Computed values

ZrRa$_2$S$_4$ (space group Pnma, No. 62) / r²SCAN / calculated density 5.00 g/cm3 / energy above the convex hull of competing phases 88 meV/atom / cohesive energy E$_c$ 5.02 eV/atom
CaCd4O5 (space group P-6m2) / r2SCAN+rVV10 / magnetization M 0.00 μB/atom
Sc$_5$As$_4$Te (space group Immm, No. 71) / r2SCAN+rVV10 / calculated energy gap 0.00 eV
SrLaScO4 (space group Cmc21) / r2SCAN+U, at the ground state's structure / estimated depth of the Ce³⁺ 5d level below the conduction band edge 0.05 eV
YSbSe$_3$(001) slab (space group Pnma, No. 62) / r2SCAN+rVV10 / IE (semilocal DFT) 5.54 eV / semi-local DFT electron affinity (EA) 4.59 eV
SrLiSb (space group Pnma, No. 62) / r²SCAN / calculated energy gap 1.05 eV
Sb$_2$Te$_2$S (space group R$\bar{3}$m, No. 166) / r²SCAN / electronic contribution to the dielectric constant from r2SCAN 23.48
Ag24CdSn7 (space group Imm2) / r²SCAN / modulus of rigidity 27 GPa / modulus of elasticity in tension 73 GPa